{"compound": "Fr5HCl4", "space_group": "I4/m", "method": "r²SCAN", "remark": "doubtful", "orientationally averaged effective hole mass (harmonic average) [m_e]": 2.493}
{"compound": "Sc2RuPt", "space_group": "P4/mmm, tetragonal", "system": "+3% biaxial strain in the (100) plane, other dimensions held", "method": "GGA-PBEsol", "remark": "doubtful", "electronic DOS in a window of about ±0.2 eV centered on the Fermi energy [states/eV per atom]": 0.247, "avg. Fermi velocity vF [10⁵ m/s]": 5.105}
{"compound": "chalcopyrite CuAlTe2", "system": "-0.8% biaxial strain in the (001) plane", "method": "PBEsol+D3", "calculated band gap [eV]": 1.46, "measured": "unstrained CuAlTe2 (I-42d): band gap = 2.06 eV"}
{"compound": "Hf3STe3Se2", "space_group": "P1, triclinic", "method": "DFT-LDA", "electronic DOS in a window of about ±0.4 eV centered on the Fermi energy [states/eV per atom]": 0.174}
{"compound": "KLi2SbS4", "space_group": "I-42m, tetragonal", "method": "HISS", "calculated minimum direct band gap [eV]": 3.783}
{"compound": "Ge4SnSi2C", "space_group": "Pm, monoclinic", "method": "GGA-PBEsol", "E_form [eV atom⁻¹]": 0.38}
{"compound": "Pt2AgAu5", "space_group": "I4/mmm, tetragonal", "system": "-3% uniaxial strain along [110], other dimensions held", "method": "EAM (force field)", "minimum optical phonon frequency ω_min at the Γ point (imaginary modes negative) [cm-1]": 51.41}
{"compound": "Ba2HfS4", "space_group": "I4/mmm, tetragonal", "method": "GGA-PBEsol", "cell volume per atom [Å3/atom]": 26.6}
{"compound": "AuAlSeS", "space_group": "P2", "method": "GGA-PBEsol", "remark": "doubtful", "mean electronic dielectric constant ε∞": 10.08, "directionally averaged long-wavelength refractive index": 3.174}
{"compound": "Ni2CuGa", "space_group": "I4/mmm, tetragonal", "method": "r²SCAN", "electronic DOS in a window of about ±0.2 eV centered on the Fermi energy [states/eV per atom]": 0.322, "avg. Fermi velocity vF [10⁵ m/s]": 7.024}
{"compound": "Ta3Mo3Al2C4", "space_group": "P-3m1, trigonal", "method": "HSE", "electronic DOS in a window of about ±0.4 eV centered on the Fermi energy [states/eV per atom]": 0.350}
{"compound": "Rb3CdH5", "space_group": "I4/mcm, tetragonal", "method": "r²SCAN", "minimum optical phonon frequency ω_min at the Γ point (imaginary modes negative) [cm-1]": 38.30, "mean electronic dielectric constant ε∞": 2.905, "directionally averaged long-wavelength refractive index": 1.704, "double refraction (ne − no)": 0.023}